DFT results

[LAK with a full core hole on r2SCAN geometries] amorphous InGaZnO4 of low density (5.24 g/cm³), O atom (neighbours Zn at 1.88 Å (which has 4 O), Zn at 2.01 Å (4 O), Zn at 2.09 Å (4 O), In at 2.20 Å (5 O)), defect-free, quenched sample 3, 1 eV broadening, energy scale calibrated to ZnO's measured peak (remark: not checked against measurements; a learned potential made the glass): O K-edge absorption cross section at the 1st of 3 peaks = 1.03 Mb, O K-edge absorption cross section at the 2nd of 3 peaks = 0.51 Mb, oxygen K-edge X-ray absorption cross section at peak 3 of 3 = 0.38 Mb
[LAK with a full core hole on r2SCAN geometries] amorphous In-Ga-Zn-O (In:Ga:Zn = 1:3:2), O atom (neighbours Zn at 1.94 Å (which has 4 O), In at 2.05 Å (6 O), Zn at 2.07 Å (6 O), Zn at 2.14 Å (5 O)), quenched structure 2, no defects, broadening of 1 eV, energy axis shifted so the ZnO peak matches experiment (remark: not checked against measurements; a learned potential made the glass): O K-edge absorption cross section at the 1st of 2 peaks = 1.03 Mb, O K-edge absorption cross section at the 2nd of 2 peaks = 0.74 Mb
[r2SCAN with half a core hole] amorphous In-Ga-Zn-O (In:Ga:Zn = 1:2:1), O atom (neighbours Ga at 1.89 Å (which has 4 O), In at 2.14 Å (6 O), In at 2.18 Å (5 O), In at 2.47 Å (6 O)), quenched structure 4, no defects, broadening of 1 eV, energy axis shifted so the ZnO peak matches experiment (remark: not checked against measurements; a learned potential made the glass): O K-edge absorption cross section at the 1st of 3 peaks = 0.96 Mb, O K-edge absorption cross section at the 2nd of 3 peaks = 1.09 Mb, oxygen K-edge X-ray absorption cross section at peak 3 of 3 = 1.22 Mb
[r2SCAN with a full core hole] amorphous In-Ga-Zn-O (In:Ga:Zn = 3:1:2), O atom (neighbours Ga at 2.02 Å (which has 6 O), In at 2.17 Å (6 O), In at 2.19 Å (6 O), In at 2.22 Å (6 O)), quenched structure 3, no defects, broadening of 1 eV, energy axis shifted so the ZnO peak matches experiment (remark: not checked against measurements; a learned potential made the glass): O K-edge absorption cross section at the 1st of 2 peaks = 0.80 Mb, O K-edge absorption cross section at the 2nd of 2 peaks = 1.19 Mb
[r2SCAN with a full core hole] amorphous In-Ga-Zn-O (In:Ga:Zn = 4:2:3), O atom (neighbours In at 2.12 Å (which has 5 O), In at 2.16 Å (6 O), In at 2.25 Å (6 O), In at 2.37 Å (6 O)), quenched structure 1, no defects, broadening of 1 eV, energy axis shifted so the ZnO peak matches experiment (remark: not checked against measurements; a learned potential made the glass): O K-edge absorption cross section at the 1st of 2 peaks = 1.14 Mb, O K-edge absorption cross section at the 2nd of 2 peaks = 0.73 Mb
[r2SCAN with half a core hole] a-InZnO (In:Zn = 1:3), O atom (neighbours Zn at 1.97 Å (which has 5 O), Zn at 1.98 Å (4 O), Zn at 2.02 Å (5 O), In at 2.21 Å (6 O)), quenched structure 1, no defects, broadening of 1 eV, energy axis shifted so the ZnO peak matches experiment (remark: not checked against measurements; a learned potential made the glass): O K-edge absorption cross section at the 1st of 4 peaks = 0.90 Mb, O K-edge absorption cross section at the 2nd of 4 peaks = 0.96 Mb, oxygen K-edge X-ray absorption cross section at peak 3 of 4 = 0.93 Mb, O K-edge XAS peak cross-section (peak 4 of 4) = 0.79 Mb
[r2SCAN with a full core hole] amorphous In-Ga-Zn-O (In:Ga:Zn = 1:1:4), O atom (neighbours Ga at 1.86 Å (which has 4 O), Ga at 1.87 Å (4 O), Zn at 1.89 Å (4 O)), quenched structure 3, no defects, broadening of 1 eV, energy axis shifted so the ZnO peak matches experiment (remark: not checked against measurements; a learned potential made the glass): O K-edge absorption cross section at the 1st of 2 peaks = 1.34 Mb, O K-edge absorption cross section at the 2nd of 2 peaks = 0.42 Mb
[r2SCAN with a full core hole] amorphous In-Ga-Zn-O (In:Ga:Zn = 1:3:6), O atom (neighbours Ga at 1.85 Å (which has 4 O), Zn at 1.93 Å (4 O), Zn at 1.99 Å (4 O), Zn at 2.13 Å (4 O)), quenched structure 4, no defects, broadening of 1 eV, energy axis shifted so the ZnO peak matches experiment (remark: not checked against measurements; a learned potential made the glass): O K-edge absorption cross section at the 1st of 2 peaks = 1.41 Mb, O K-edge absorption cross section at the 2nd of 2 peaks = 1.05 Mb
[r2SCAN with half a core hole] a-InGaO (In:Ga = 1:1), mean spectrum of 8 random O atoms, quenched structure 3, no defects, broadening of 1 eV, energy axis shifted so the ZnO peak matches experiment (remark: not checked against measurements; a learned potential made the glass): O K-edge absorption cross section at the 1st of 4 peaks = 0.99 Mb, O K-edge absorption cross section at the 2nd of 4 peaks = 0.97 Mb, oxygen K-edge X-ray absorption cross section at peak 3 of 4 = 0.89 Mb, O K-edge XAS peak cross-section (peak 4 of 4) = 0.42 Mb
[r2SCAN with half a core hole] amorphous In-Ga-Zn-O (In:Ga:Zn = 5:1:6), O atom (neighbours Ga at 1.85 Å (which has 4 O), Zn at 2.03 Å (4 O), In at 2.13 Å (5 O); 3.26 Å from the defect) at an O vacancy (charge +2; the missing O was bonded to 3 In; nearest metals In at 2.3 Å, In at 2.5 Å, In at 3.0 Å, In at 3.2 Å and In at 3.3 Å), spectrum broadened by 1 eV, photon energies calibrated using the experimental ZnO peak (remark: not checked against measurements; a learned potential made the glass; includes a lasting rearrangement of the glass): O K-edge absorption cross section at the 1st of 3 peaks = 0.98 Mb, O K-edge absorption cross section at the 2nd of 3 peaks = 1.03 Mb, oxygen K-edge X-ray absorption cross section at peak 3 of 3 = 0.43 Mb
[LAK with a full core hole on r2SCAN geometries] amorphous In-Ga-Zn-O (In:Ga:Zn = 2:2:1), O atom (of a hydroxyl; neighbours In at 2.22 Å (which has 5 O), In at 2.28 Å (6 O), In at 2.42 Å (5 O); H at 0.973 Å; 0.97 Å from the defect) at interstitial H (charge +1; as a hydroxyl; nearest metals In at 2.6 Å, In at 2.8 Å, In at 2.9 Å, In at 3.0 Å and Ga at 3.1 Å), spectrum broadened by 1 eV, photon energies calibrated using the experimental ZnO peak (remark: not checked against measurements; a learned potential made the glass): O K-edge absorption cross section at the 1st of 3 peaks = 1.40 Mb, O K-edge absorption cross section at the 2nd of 3 peaks = 0.78 Mb, oxygen K-edge X-ray absorption cross section at peak 3 of 3 = 0.43 Mb